DFT results

DFT-PBEsol predicts that InGa2As3 (Imm2, No. 44) (+0.5% (010) biaxial strain) has an E_strained − E_unstrained of 0.501 meV per atom and a half-trace of the in-plane stress tensor (compression negative) of 0.641 GPa. PET-OMat-S (machine-learned potential) predicts that NbW (Cmmm, No. 65) has an average volume per atom of 17.1 Å³ per atom. DFT-PBE predicts that SnSi2 (P-3m1) has a density of states within about 0.2 eV of the Fermi energy of 0.301 states/eV per atom. PET-MAD-S 1.6 (machine-learned potential) gives TiWN (P31m, No. 157) (-2.4% (0001) biaxial strain) an E_strained − E_unstrained of 15.50 meV per atom and a half-trace of the in-plane stress tensor (compression negative) of -8.757 GPa. DFT-PBEsol predicts that Zr2N2O (I4/mmm, No. 139) (remark: doubtful) has a conduction-band effective mass of 0.32 mₑ. revTPSS predicts that HfCrC2 (P4/mmm, No. 123) (remark: not the ground state) has a magnetization M of 0.42 μ_B/atom. DFT-r2SCAN gives Cd3Mg4O7 (Imm2, No. 44) (+0.5% [010] uniaxial strain) a mh* (harmonic average over directions) of 1.514 mₑ, an E_strained − E_unstrained of 0.088 meV per atom and a tension-positive uniaxial stress of 0.486 GPa. GW (G0W0@LDA) predicts that C (Fd-3m) has a theoretical bandgap energy of 5.65 eV. In experiments on C (Fd-3m), the band gap is 5.4 eV (diamond, 0 K). DFT-PBEsol gives Sc3Al2N5 (I4/mmm, No. 139) an a of 3.075 angstrom, a unit cell dimension c of 21.59 angstrom, a crystallographic density Dx of 4.211 g/cm3, an average nearest-neighbor distance ⟨dNN⟩ of 2.112 angstrom, a shortest N–X distance (X in the first shell) of 2.087 angstrom and a d_max from N to its first coordination shell of 2.314 angstrom. DFT-PBE predicts that SrPbTi2O6 (P4/mmm, No. 123) (+1.2% (001) biaxial strain) (remark: doubtful) has a conduction-band effective mass of 0.66 mₑ. PET-MAD-S 1.6+D3(BJ) (machine-learned potential) gives Li2CuSb (F-43m) (+1% biaxial strain in the (001) plane) (remark: without LO-TO splitting) a top zone-centre optical mode of 365 cm-1. DFT-PBEsol gives Cu2TlSe2O10 (C2/m, No. 12) (+1.5% (001) biaxial strain) an average volume per atom of 15.1 Å³ per atom.